First-principles data

Task: estimate the ωB97X-D3(BJ) result for gaseous Mg(iPr)2⁺ (doublet, cation of: diisopropylmagnesium).
Answer: Hirshfeld charge on Mg 0.71 e, least positive Hirshfeld charge on one isopropyl ligand 0.01 e, most positive Hirshfeld charge on one isopropyl ligand 0.28 e, Hirshfeld spin on Mg -0.01, lowest Hirshfeld spin population on one isopropyl ligand 0.30 and highest Hirshfeld spin population on one isopropyl ligand 0.71